Simulation summary

r²SCAN run on orthorhombic YMnSi in Pnma finished: cell volume per atom = 19.2 A^3/atom
r²SCAN run on Y3Mg2Cu3 in Cmcm finished: ρ = 4.84 g/cm³, E_hull (compound itself excluded from the hull) = 49 meV per atom, crystal binding energy relative to isolated atoms = 3.61 eV per atom, DOS(EF) = 0.78 per eV per atom
GGA-PBEsol run on Fe3Co2 in R-3m finished: mean spin polarization of the phonon-limited electrical conductivity = 86 %, max. current spin polarization P_max over all directions (e–ph scattering only) = 87 %, magnitude of the average transport spin polarization (electron–phonon scattering only) = 86 %, phonon-limited electrical resistivity at 300 K in the lowest-resistivity direction = 2.36 micro-ohm cm
GGA-PBEsol run on Hf2SbO2 in I4/mmm finished: phonon-limited electrical resistivity at 300 K in the lowest-resistivity direction = 20.07 micro-ohm cm, resistivity anisotropy ρ_max/ρ_min = 6.37, phonon-limited electrical resistivity at 77 K from the Ziman formula = 3.59 micro-ohm cm, phonon-limited TCR at 300 K = 0.415 % per K, Drude transport lifetime τtr at T = 300 K = 18.1 fs, Drude plasma frequency ωp from PBEsol = 3.11 eV
r²SCAN run on monoclinic Ti6ON5 in C2/m finished: electrical resistivity of a square nanowire 8 nm wide at 300 K (r2SCAN, with any SOC correction) = 40.3 micro-ohm cm, τ_Drude (300 K, r2SCAN, SOC-corrected where applicable) = 5.4 fs, r2SCAN Ziman electron-phonon resistivity at 77 K, SOC-corrected where applicable = 2.53 micro-ohm cm, plasma frequency (r2SCAN, with any SOC correction) = 4.92 eV, (1/ρ)(dρ/dT) of the phonon-limited resistivity at 300 K in r2SCAN with any SOC correction = 0.439 % per K, maximum-to-minimum directional resistivity ratio from r2SCAN with any spin-orbit coupling correction = 1.71
phonons at Γ and the response to a field (r2SCAN) run on orthorhombic SrCaSn in Pnma finished: relative permittivity εr (static, AMSET input) = 23.0, effective polar phonon energy = 17 meV
r²SCAN run on monoclinic Ca5VO6 in C2/m, (10-1) surface plane finished: specific surface energy = 0.84 J/m2
r²SCAN run on TmAu2 in I4/mmm finished: bulk modulus B0 = 118 GPa